compound & symmetry & system & functional & remark & surface energy per unit area [J m-2] \\
\hline
β-SrCN$_{2}$ (10-10) & - & slab thickness = 6.8 Å & DFT-r2SCAN & - & 0.91 \\
PtAu$_{3}$ (11-20) & R-3m, rhombohedral & slab thickness = 4.3 Å & DFT-r2SCAN & - & 1.43 \\
Ti$_{5}$Si (10-10) & R32, rhombohedral & slab thickness = 7.2 Å & DFT-HSE06 & doubtful: it includes the strain energy of another functional's geometry & 2.26 \\
BaPt$_{2}$AsSb (010) & P2$_{1}$/m, monoclinic & slab thickness = 6.9 Å & DFT-HSE06 & doubtful: it includes the strain energy of another functional's geometry & 0.74 \\
InGaO2 & R-3m & (10-10) surface, 5.2 Å film & r²SCAN+D4 & - & 1.52 \\
CaCuBi (10-10) & P6$_{3}$mc, hexagonal & slab thickness = 15.9 Å & BEEF-vdW & doubtful: it includes the strain energy of another functional's geometry & 0.83 \\
Ca2AgN(001) & Cmcm & 14.6 Å thin film & DFT-r2SCAN & - & 0.63 \\
Ba$_{3}$Cu$_{2}$O$_{6}$ (101) & I4/mmm, tetragonal & slab thickness = 11.5 Å & MACE-MPA-0 (machine-learned potential) & - & 0.70 \\
HfO2 & C2/m & (100) surface, 5.2 Å film & DFT-PBEsol & - & 1.10 \\
Ti$_{2}$Pt$_{2}$GaSb (110) & I-42d, tetragonal & slab thickness = 4.3 Å & PET-OMat-S+D3(BJ) (machine-learned potential) & - & 1.98 \\
Ti$_{2}$Mo$_{2}$N$_{3}$ (100) & I4/mmm, tetragonal & slab thickness = 6.3 Å & DFT-HSE06 & doubtful: it includes the strain energy of another functional's geometry & 1.85 \\
ScAuAg (100) & P4/nmm, tetragonal & slab thickness = 7.0 Å & optB88-vdW & doubtful: it includes the strain energy of another functional's geometry & 1.68 \\
Sc4C2SbTe & P-6m2 & (11-20) surface, 3.4 Å film & DFT-HSE06 & doubtful: it includes the strain energy of another functional's geometry & 0.85 \\
PbSbO2I & P21/m & (010) surface, 10.6 Å film & DFT-PBEsol & - & 0.32 \\
HP-LaPdSn (10-10) & - & slab thickness = 6.6 Å & HISS & doubtful: it includes the strain energy of another functional's geometry & 1.16 \\
VPt4Pd2 & C2/m & (001) surface, 12.2 Å film & rMS-RPBEl & doubtful: it includes the strain energy of another functional's geometry & 2.01 \\